Simulation summary

With SevenNet-l3i5 (machine-learned potential), we obtain for a (11-20) slab of rhombohedral RuTaPb2O6 (R-3, rhombohedral) (d_slab = 5.6 Å) a surface energy per unit area of 0.55 J/m².
With DFT-LDA, we obtain for a (11-20) slab of anti-CdCl2-type cesium oxide (d_slab = 12.4 Å) (remark: doubtful: it includes the strain energy of another functional's geometry) a surface energy per unit area of 0.27 J/m².
With GGA-PBEsol, we obtain for a (110) slab of triclinic CuGd3O6 (P-1, triclinic) (d_slab = 5.9 Å) (remark: doubtful: the cells may differ in a second way, such as a distortion that only some of them made, so their differences needn't come from the stated change) a surface energy per unit area of 0.87 J/m².
With r2SCAN+D3(BJ), we obtain for the (001) surface of Sc2NO (C2/c) (4.4 Å film) a surface energy per unit area of 1.69 J/m².
With HSE06 hybrid DFT, we obtain for a (001) slab of monoclinic MgNaCsO2 (C2/c, monoclinic) (d_slab = 9.7 Å) a surface energy per unit area of 0.63 J/m².
Calculations on the (110) surface of CrRu5Si4 (P4/mmm) (8.2 Å film) with PET-OMat-S (machine-learned potential) (remark: not the ground state) yield a surface energy per unit area of 1.79 J/m².
Calculations on a (010) slab of orthorhombic Zn2HgTe3 (Imm2, orthorhombic) (d_slab = 6.6 Å) with GGA-PBEsol yield a surface energy per unit area of 0.33 J/m².
Calculations on a (11-20) slab of hexagonal InScS2 (P6_3/mmc, hexagonal) (d_slab = 7.3 Å) with HSE06 hybrid DFT yield a surface energy per unit area of 0.55 J/m².
Calculations on a (11-20) slab of rhombohedral SnPb4S5 (R-3m, rhombohedral) (d_slab = 4.2 Å) with r2SCAN meta-GGA (remark: doubtful: it includes the strain energy of another functional's geometry) yield a surface energy per unit area of 0.17 J/m².
Calculations on the (10-11) surface of Cu2SnP2 (P-3m1) (11.8 Å film) with HSE06 hybrid DFT (remark: doubtful: it includes the strain energy of another functional's geometry) yield a surface energy per unit area of 0.48 J/m².
With GGA-PBEsol, we obtain for a (010) slab of monoclinic Bi2ZnO4 (C2/m, monoclinic) (d_slab = 3.4 Å) a surface energy per unit area of 0.44 J/m².
With PET-MAD-S 1.6 (machine-learned potential), we obtain for a (10-10) slab of trigonal Zn2Rh3Zr (P-3m1, trigonal) (d_slab = 7.5 Å) a surface energy per unit area of 2.15 J/m².
Calculations on a (110) slab of cubic Na2KSb (Fm-3m, cubic) (d_slab = 10.9 Å) with MACE-MPA-0 (machine-learned potential) yield a surface energy per unit area of 0.32 J/m².
With EAM (force field), we obtain for a (110) slab of tetragonal CuCo2Zr3 (P4/mmm, tetragonal) (d_slab = 9.0 Å) a surface energy per unit area of 2.01 J/m².
With HSE06 hybrid DFT, we obtain for a (100) slab of monoclinic SnIn2Au6 (C2/m, monoclinic) (d_slab = 8.7 Å) (remark: doubtful: it includes the strain energy of another functional's geometry) a surface energy per unit area of 0.70 J/m².
With HSE12s, we obtain for a (11-20) slab of hexagonal VTaB4 (P6/mmm, hexagonal) (d_slab = 6.1 Å) (remark: doubtful: it includes the strain energy of another functional's geometry) a surface energy per unit area of 2.97 J/m².